Crystal; Space group; System; Theory; Remark; Defect formation energy [eV]
Re3SnS4Te4; R3m, no. 160; neutral antisite Sn on the Te sublattice (Sn_Te) (next to 2 Re and 1 Sn), 24-atom supercell, referenced to the pure elements; r²SCAN; -; 0.95
Au9AgIn2; P4/mmm, no. 123; neutral In self-interstitial (In_i), 24-atom supercell, referenced to the pure elements; HSE; doubtful: it includes the strain energy of another functional's geometry; 3.76
ZnMoO4; C2/m, no. 12; neutral Zn vacancy defect (Vac_Zn) (site 2 of 2), 24-atom supercell, referenced to the pure elements; GGA-PBEsol; -; 4.84
Mo4SSeTe6; Cm; neutral Te vacancy (site 5 of 6), 24-atom cell, from the pure elements; r2SCAN+rVV10; -; 2.72
Ti4WAl2C3; R3m, no. 160; neutral Ti vacancy defect (Vac_Ti) (site 1 of 4), 40-atom supercell, referenced to the pure elements; GGA-PBEsol; -; 6.80
ordered HfS0.2Se1.8; P3m1, no. 156; neutral Se vacancy defect (Vac_Se) (site 5 of 9), 45-atom supercell, referenced to the pure elements; rVV10; -; 3.53
Sn3Se4; R-3m, no. 166; neutral O at an interstitial site (O_i), Se-rich environment, 28 atoms per supercell; optPBE-vdW; doubtful: it includes the strain energy of another functional's geometry; -0.36
Fe6CoNi; R-3m, no. 166; neutral Fe vacancy defect (Vac_Fe) (next to 1 Co, 4 Fe and 3 Ni), 32-atom supercell, referenced to the pure elements; GGA-PBEsol; -; 1.79
HfWC; P31m; neutral W-on-Hf antisite, 27-atom cell, from the pure elements; r2SCAN+SOC; doubtful: it includes the strain energy of another functional's geometry; 1.02
FePt; Pmma, no. 51; neutral Pt vacancy defect (Vac_Pt), Fe-rich environment, 32 atoms per supercell; SevenNet-0 (machine-learned potential); -; 1.16
Hf5IrGa2; Fmmm, no. 69; neutral Hf vacancy defect (Vac_Hf) (6-fold site), 32-atom supercell, referenced to the pure elements; HSE; doubtful: it includes the strain energy of another functional's geometry; 2.42
LiVO2; I4_1/amd, no. 141; neutral Li self-interstitial (Li_i), 32-atom supercell, referenced to the pure elements; r²SCAN; -; 1.15
YTi2Rh2; I4/mmm; neutral H interstitial, 25-atom cell, from the pure elements; HSE; doubtful: it includes the strain energy of another functional's geometry; -0.20
Fr2KAgF6; Fm-3m, no. 225; neutral F vacancy defect (Vac_F), 30-atom supercell, referenced to the pure elements; SG4; doubtful: it includes the strain energy of another functional's geometry; 1.38
ordered W0.75Mo0.25S1.25Te0.75; P3m1, no. 156; neutral S vacancy defect (Vac_S) (site 1 of 5), 36-atom supercell, referenced to the pure elements; SevenNet-l3i5 (machine-learned potential); doubtful: it includes the strain energy of another functional's geometry; 3.07
WMoO4; P-6m2; neutral Mo vacancy, under +2% of biaxial strain in the (0001) plane, 24-atom cell, from the pure elements; rev-vdW-DF2; -; 6.00
Rh2Ga5; P-1, no. 2; neutral Ga vacancy defect (Vac_Ga) (9-fold site), Rh-rich environment, 28 atoms per supercell; r²SCAN; -; 0.97
Ru2Co2PtAl5; P4mm, no. 99; neutral Al vacancy defect (Vac_Al) (site 1 of 5), 40-atom supercell, referenced to the pure elements; r²SCAN; -; 2.83
MoPtNi4; F-43m, no. 216; neutral antisite Mo on the Ni sublattice (Mo_Ni), 24-atom supercell, referenced to the pure elements; GGA-PBEsol; -; 0.85
YScGa2N4; P2/m, no. 10; neutral Sc vacancy defect (Vac_Sc), 32-atom supercell, referenced to the pure elements; PET-OMat-S+D3(BJ) (machine-learned potential); -; 8.27
USbTe; P4/nmm, no. 129; neutral antisite Sb on the Te sublattice (Sb_Te), 24-atom supercell, referenced to the pure elements; r²SCAN; doubtful: it includes the strain energy of another functional's geometry; 1.35
In3P2Sb; P3m1, no. 156; neutral P self-interstitial (P_i), 48-atom supercell, referenced to the pure elements; GGA-PBEsol; -; 2.22
La6GeBi2Te3; C2/m, no. 12; neutral antisite Ge on the Bi sublattice (Ge_Bi), 36-atom supercell, referenced to the pure elements; GGA-PBEsol; -; 0.33
La2MnIr3P4; P-4m2, no. 115; neutral antisite Mn on the P sublattice (Mn_P) (site 1 of 3), 30-atom supercell, referenced to the pure elements; HSE; doubtful: it includes the strain energy of another functional's geometry; -3.48